Calculated properties

PBEsol on HSE06 geometries gives the F-H pair (F_i–H_i) in monoclinic ZrO2 (No. 14) (charge -1, spin 1/2, about C1 symmetry, nucleus: Zr with 7 O at 2.06 to 2.23 Å, 3.42 Å from the atom with the most spin) (remark: hardly checked against measurements for such a metal; this charge is never the stable one; the orbital term is left out, and may be large; the isotropic part lacks core polarization) a ⁹¹Zr anisotropic hyperfine coupling constant b (A∥ = a + 2b) of 1.33 MHz. PBEsol on HSE06 geometries gives a Ti-on-Hf substitution (Ti_Hf) in monoclinic HfZrO4 (No. 7) (polar orthorhombic phase, Hf and Zr in alternate (001) planes, charge +2, spin 1, about C1 symmetry, nucleus: Zr with 7 O at 2.10 to 2.23 Å, 2.19 Å from the atom with the most spin) (remark: hardly checked against measurements for such a metal; a lower, rearranged state exists; the isotropic part lacks core polarization) a ⁹¹Zr anisotropic hyperfine coupling constant b (A∥ = a + 2b) of 0.20 MHz.